Simulation summary

monoclinic (P21/c) Hf0.5Zr0.5O2 with Al on 6.25% of the cation sites, Ce on 3.12% of the cation sites and compensating vacancies on 1.56% of the O sites, stress-free, one quasi-random Zr15Hf14Al2CeO63 cell
functional: r2SCAN+rVV10
remark: not checked against measurements
shortest lattice parameter of the pseudocubic cell: 5.114 Å
pseudocubic lattice parameter b$_{pc}$, with a$_{pc}$ ≤ b$_{pc}$ ≤ c$_{pc}$: 5.178 Å
longest pseudocubic lattice parameter: 5.270 Å

Ge (Fd-3m) substitutionally doped with 1.4×10²¹ cm⁻³ As (3.12 at.%), neutral dopants on a regular lattice, r2SCAN cell of the dopant-free crystal, SOC off, L valley used for the CBM
functional: LAK on r2SCAN geometries
remark: not checked against measurements
CBM-referenced Gamma-valley energy of the dopant-free host: 0.032 eV
doping-induced change in the conduction valley offset E$_Γ$ − E$_c$: -0.142 eV
energy of the Δ valley (0.81 of the way from Γ to X) above the conduction band minimum in the undoped host: 0.301 eV
change with doping in the height above the conduction band edge of the valley lying 0.81 of the way from Γ to X: 0.022 eV

aqueous cleavage of the Si-O bond of Si(OH)3-OC2H5 (a cluster model of deposited SiO2) by F⁻, with 3 extra explicit water molecules and 1 M etchant, via an associative route
functional: PBE0-D3(BJ)/SMD//B3LYP-D4
remark: this method missed its lab check
effective activation Gibbs energy at 25 °C (maximum rise above the lowest preceding minimum, reactants included): 72.5 kJ mol⁻¹
log10 of the Eyring rate constant per bond (s⁻¹) at 25 °C and 1 M etchant: 0.1

vacuum-separated HfO$_2$ (110) slab containing 6 cation planes and constructed from the tetragonal structure (space group P42/nmc), indexed in a 3.6 × 3.6 × 5.2 Å basis, double-sided H$_2$O adsorption, 1 per side per 26 Å² cell
functional: r2SCAN on r2SCAN+rVV10 geometries
remark: not checked against measurements
ΔE$_{bulk}$ of the parent phase relative to the m-phase (P21/c): 147.5 meV per cation